DFT results

ordered LiIn0.5Ga0.5Te2 (No. 121) was studied in DFT (r2SCAN), where its V/N equals 31.3 A^3/atom. Within r2SCAN+D3(BJ), C10H4F2O2Se (No. 62) is found to have a V/N of 11.4 A^3/atom.